Simulation summary

According to PBE+D3(BJ), an arsenic substitutional on selenium (site 2 of 3) in In3GaSe3S [P3m1, #156] (1 out of 12) has a lattice constant a of 3.943 Å, a lattice constant c of 15.98 Å, a mean distance from the doped site to its 3 nearest neighbours of 2.462 Å and a change in volume per atom of -0.699 %.
According to r2SCAN, a sulfur substitutional on nitrogen in Ti2CN [R-3m, #166] (1 out of 7) has a lattice constant a of 3.061 Å, a lattice constant c of 15.07 Å, a mean distance from the doped site to its 6 nearest neighbours of 2.332 Å and a change in volume per atom of 4.037 %.